[DFT (PBEsol)] CdSe [Fm-3m], Zn substituting for Cd, 1 in 16: substitutional energy = 0.16 eV
[hybrid DFT (HSE06)] orthorhombic SnSi₂O₆ [C222] (remark: doubtful: the cell and its end members may not have kept one structure): energy relative to the composition-weighted average of SiO₂ and SnO₂ in their P6222 forms = 1.216 meV/atom
[DFT (r2SCAN)] monoclinic ScYAsTe [Cm]: D(E) averaged from about 0.4 eV below to about 0.4 eV above E_F = 0.431 states/eV per atom, energy relative to the composition-weighted average of Sc₂AsTe and Y₂AsTe in their R3̄m forms = 16.01 meV/atom
[rVV10] triclinic CrGe₂F₆ [P1̄], neutral V_{Cr}, cell size N_atoms = 36: total magnetization of the cell = 10 μB, maximum atom-resolved spin moment = 3.199 μB
[DFT (PBEsol)] CaLa2SnO6 [R-3], Nb substituting for Sn, 1 in 4: total magnetization of the cell = 1 μB, maximum atom-resolved spin moment = 0.331 μB
[DFT (r2SCAN)] orthorhombic tantalum monoarsenide [Cmcm]: D(E) averaged from about 0.4 eV below to about 0.4 eV above E_F = 0.446 states/eV per atom
[optB88-vdW] Li2Ba2ZrS5 [C2/m], (010) surface, 8.0 Å film (remark: doubtful: it includes the strain energy of another functional's geometry): surface formation energy = 0.70 J m-2
[r2SCAN+rVV10] trigonal Ga₆N₂P₃As [P3m1], Se_{As}, 1 out of 4 (remark: doubtful): substitutional energy = 0.02 eV
[DFT (r2SCAN)] hexagonal CuAuCa₂P₂ [P6̄m2] (remark: doubtful: the average over energy may be far from the value at the Fermi level itself, and can even change the other way): D(E) averaged from about 0.4 eV below to about 0.4 eV above E_F = 0.225 states/eV per atom
[HSE12s] monoclinic GaPt₂Si [P2₁/m], neutral V_{Si}, cell size N_atoms = 32: D(E) averaged from about 0.4 eV below to about 0.4 eV above E_F = 0.241 states/eV per atom
[mBEEF] rhombohedral HgCdSeTe [R3m], neutral Hg_{Cd}, 28-atom cell, μ_i = μ_i(pure element) (remark: doubtful: it includes the strain energy of another functional's geometry): E_form = 0.67 eV
[DFT (r2SCAN)] tetragonal NiPdGe [P4/nmm], neutral Nᵢ, cell size N_atoms = 24: largest host-atom relaxation distance = 0.916 Å
[DFT (r2SCAN)] Heusler SnCuRh₂, Ru_{Rh}, 1 out of 16: lattice parameter a = 6.154 Å, mean distance between the dopant and its 8 nearest neighbours = 2.661 Å, per-atom volume change ΔV/V_0 = 0.020 %
[r2SCAN+D3(BJ)-ATM] Mo₂SSe₂Te, Br_{S} in a sheet, 25% Br doping (remark: doubtful): ionization potential (IP) = 3.90 eV
[hybrid DFT (HSE06)] CoAuCu4Sn6 [P-3m1]: D(E) averaged from about 0.4 eV below to about 0.4 eV above E_F = 0.312 states/eV per atom
[HSE12s] orthorhombic La₈Sb₂Se₅S [Fmmm], dopants close together (remark: doubtful: it includes the strain energy of another functional's geometry): pair interaction energy E_int (negative values indicate attraction) = -0.018 eV
[AM05] tetragonal MoNb₁₄Ta [P4/mmm]: D(E) averaged from about 0.4 eV below to about 0.4 eV above E_F = 1.361 states/eV per atom
[hybrid DFT (HSE06)] triclinic Mn₂RhVSe₈ [P1̄]: computed energy band gap = 0.00 eV
[DFT (PBEsol)] tetragonal AlAg₈ (100) surface [I4/mmm], 17.1-Å-thick slab: surface formation energy = 1.17 J m-2
[HISS] Nb5S2 [P-1]: D(E) averaged from about 0.4 eV below to about 0.4 eV above E_F = 0.510 states/eV per atom
[GAM] monoclinic MoTi₃C₃N [Cm]: D(E) averaged from about 0.4 eV below to about 0.4 eV above E_F = 0.379 states/eV per atom
[PET-OMAD-S (machine-learned potential)] BaPdAlSi2 [I-4m2]: formation energy from the elements = -0.56 eV atom⁻¹
[DFT (LDA)] tetragonal InCu₆O₈ [I4/mmm], P_{O}, 1 out of 16 (remark: doubtful: it includes the strain energy of another functional's geometry): substitutional energy = 3.69 eV
[DFT (r2SCAN)] tetragonal Cd₃MgS₄ [P4̄m2], Se_{S} (next to 2 Cd and 2 Mg), 1 out of 16: substitutional energy = 0.26 eV
[DFT (PBEsol)] Fr2ZnF5 [P4/mmm], neutral F vacancy (5-fold site), 32-atom cell: D(E) averaged from about 0.4 eV below to about 0.4 eV above E_F = 0.691 states/eV per atom
[DFT (PBEsol)] trigonal Sn₂Zn₂CaBa [P3̄m1]: bulk modulus B_0 = 43 GPa
[WC] orthorhombic manganese tungsten oxide [Cmcm], neutral V_{W}, cell size N_atoms = 36 (remark: not the ground state): total magnetization of the cell = 26 μB, maximum atom-resolved spin moment = 4.336 μB
[hybrid DFT (HSE06)] tetragonal Zn₄SSe₃ [I4̄2m], neutral V_{Se} (site 1 of 2), cell size N_atoms = 32: computed widest DOS gap near the Fermi level E_F = 2.413 eV, computed energy gap between occupied and unoccupied states = 2.413 eV
[MS0] orthorhombic MoW₂Nb (010) surface [Immm], 4.5-Å-thick slab: D(E) averaged from about 0.2 eV below to about 0.2 eV above E_F = 1.227 states/eV per atom
[LAK] V5B2C [I4/mcm], neutral B interstitial, 32-atom cell, from the pure elements (remark: doubtful: it includes the strain energy of another functional's geometry): E_form = 1.12 eV
[DFT (PBEsol)] zinc-blende GaAs [F-43m], Te substituting for Ga, 1 in 27 (remark: doubtful): substitutional energy = 2.93 eV
[r2SCAN+rVV10] rhombohedral SnSb₂Te₄ [R3̄m], Pt_{Sb}, 1 out of 8: computed energy gap between occupied and unoccupied states = 0.000 eV